Simulation summary

1. monoclinic Hf-Fe compound Hf2Fe7 (No. 12): r2SCAN logarithmic volume derivative of the magnetic moment 0.94, bulk modulus (K) 153 GPa
2. tetragonal Ti-Ni-Cu compound Ti4NiCu (No. 123): r2SCAN logarithmic volume derivative of the magnetic moment 8.61, bulk modulus (K) 140 GPa
3. tetragonal V-Pd-Au compound VPd6Au (No. 123): r2SCAN logarithmic volume derivative of the magnetic moment 3.02, bulk modulus (K) 181 GPa
4. tetragonal V-W-Zn compound V2WZn (No. 123): r2SCAN logarithmic volume derivative of the magnetic moment 4.52, bulk modulus (K) 164 GPa
5. monoclinic scandium telluride (Sc8Te3) (No. 12): r2SCAN logarithmic volume derivative of the magnetic moment 1.73, bulk modulus (K) 70.1 GPa
6. tetragonal Sr-Ca compound Sr4Ca5 (No. 139): r2SCAN logarithmic volume derivative of the magnetic moment 0.31, bulk modulus (K) 14.8 GPa
7. tetragonal gallium chromium tin oxide (GaCrSnO6) (No. 102): r2SCAN+U logarithmic volume derivative of the magnetic moment 2.68, bulk modulus (K) 218 GPa
8. monoclinic Mn-Pt-Cu compound MnPt2Cu6 (No. 12): r2SCAN logarithmic volume derivative of the magnetic moment 0.35, bulk modulus (K) 175 GPa